First-principles data

| compound | space group | system | theory | remark | result |
|---|---|---|---|---|---|
| the reaction Si3H8* + Cl* → SiH3SiH2SiH2* + HCl* on Co/Si-terminated CoSi(100) precovered with 8.5 Cl per nm² | - | 1.17 nm² cell | rev-vdW-DF2 | this method missed its lab check on clean surfaces' barriers; the barrier may be too high, as the path starts above the reactants' lowest state; the surface itself rearranges; the layer rearranges into a higher form than its reference, and a lower one may exist; it binds differently on the clean surface | energy of the transition state less that on the clean surface, both relative to the gas 5.28 eV |
| EtSH adsorbed on β-Si3N4(10-10) with 4.5 NH2 and 4.5 NH per nm² | - | undissociated, 0.76 molecules/nm² | r2SCAN+rVV10 | - | net Bader charge on the adsorbate -0.01 e; vacuum level shift on adsorption 0.13 eV |
| amorphous InGaZnO4 with 6.9 OH per nm² | - | reaction O-H* + SiMe3(NHSiMe3) → O-SiMe3* + SiMe3(NH2) (first ligand exchange), 1.16 nm² cell | r2SCAN+rVV10 | one patch of a glass that a learned potential made | highest occupied level of the slab (before the step, relative to vacuum) -5.87 eV; lowest unoccupied level of the slab (before the step, relative to vacuum) -4.00 eV; change in the cell's outward dipole (at the transition state, from the surface before the step) 0.34 e Å |
| additional iron atom in the amorphous HfO2 matrix | - | defect charge 0, energetically preferred site of each cell, arithmetic mean over cells | DFT-r2SCAN | a learned potential made the glass; charge or spin leaves the guest in some cells | Bader charge of Fe 0.69 e; net spin moment 2.5 μB |
| wurtzite aluminium nitride | - | Sc–N complex (Sc_{Al}–N_{i}), charge +2, spin 1/2, about Cs symmetry, nucleus: Al with 4 N at 1.86 to 1.92 Å, 3.37 Å from the atom with the most spin, mean of 2 alike | DD-PBE0 on HSE06 geometries | the isotropic part lacks core polarization | isotropic ²⁷Al hyperfine coupling a 2.35 MHz; axial ²⁷Al hyperfine coupling b (A∥ = a + 2b) 0.37 MHz |
| amorphous gallium-zinc oxide (1:2 Ga:Zn) | - | O atom (of a hydroxyl; neighbours Zn at 1.93 Å (which has 4 O), Zn at 1.97 Å (3 O); H at 0.971 Å; 0.97 Å from the defect) at interstitial H (charge -1; as a hydroxyl; nearest metals Zn at 2.4 Å, Zn at 2.5 Å, Zn at 2.6 Å, Zn at 2.6 Å and Ga at 3.2 Å) | DFT-r2SCAN | not checked against measurements; a learned potential made the glass; metals trap two of the electrons, and in HSE06 such forms are almost never as stable as charge +1; includes a lasting rearrangement of the glass; without the cell's charged background, about 0.2 eV higher per unit of positive charge; with the core hole its sign may differ | initial-state O 1s binding-energy shift (relative to its element's mean in the defect-free film) 0.23 eV; initial-state O 1s binding-energy shift (relative to the same atom without the defect) 0.78 eV |
| interstitial hydrogen near the interfaces of SiO2 with the two polar faces of 4H-SiC (model 3) | - | 2.3 Å into the 4H-SiC from interface 2, the C face, (000-1), of 4H-SiC against SiO2, bonded to 1 C at charge +1, bonded to 3 Si at charge -1 | TASK | one site in one model; a metastable level in HSE06; the same calculation in HSE06 missed its lab check | transition level above valence band of 4H-SiC (+1/0) 2.57 eV |
| monoclinic hafnium(IV) oxide | P2_1/c, no. 14 | Ba–Ti complex (Ba_{Hf}–Ti_{Hf}), charge -3, spin 1/2, about C1 symmetry, nucleus: Hf with 7 O at 2.01 to 2.26 Å, 3.84 Å from the atom with the most spin | DD-PBE0 on HSE06 geometries | - | net spin on the atom (in its Voronoi cell) 0.005 electrons |
| rutile stannic oxide | P42/mnm | Re-on-Sn substitution, net spin 1 μB at charge +2 and 2 μB at charge +1 | HISS + one-dimensional multiphonon theory with HSE06 coupling | other routes probably dominate; such values missed their lab check badly, and real capture can be far faster | direct multiphonon capture cross-section at 300 K (electron capture at charge +2) 6.9e-22 cm² |
| reaction Rh(MeCp)(chd)* → Rh(chd)* + (MeCp)* on Rh(211) precovered with 11.2 H per nm² | - | 1.78 nm² cell, chd: 1,3-cyclohexadiene | r2SCAN+rVV10//rev-vdW-DF2 | the same calculation in rev-vdW-DF2 missed its lab check on clean surfaces' barriers; an adsorbate's ring lies on the surface, and has nearly left its metal; the slab's lower magnetic state isn't used | activation barrier from the adsorbed reactant 0.29 eV |
| β-Ga2O3 | C2/m | Mg on Ga's site next to N on O's site, charge +3, spin 1/2, on the O site with 3 Ga at a mean 1.91 Å and the Ga site with 6 O at a mean 2.00 Å, about C1 symmetry, nucleus: Ga with 6 O at 1.89 to 2.25 Å, 3.01 Å from the atom with the most spin | PBEsol on HSE06 geometries | - | quadrupole coupling eQVzz/h of ⁶⁹Ga 22.2 MHz; net spin on the atom (in its Voronoi cell) 0.002 electrons |
| ordered Hf0.5Zr0.5O2 | Pc, no. 7 | C–F complex (C_{O}–F_{O}), polar orthorhombic phase, Hf and Zr in alternate (001) planes, charge 0, spin 1/2, on the O site with 1 Hf and 2 Zr at a mean 2.11 Å and the O site with 2 Hf and 2 Zr at a mean 2.19 Å, about C1 symmetry, nucleus: O with 2 Zr at 2.00 to 2.19 Å and 1 Hf at 2.16 Å, 2.81 Å from the atom with the most spin | r2SCAN on HSE06 geometries | this charge is never the stable one | quadrupole coupling eQVzz/h of ¹⁷O 1.40 MHz; net spin on the atom (in its Voronoi cell) 0.020 electrons |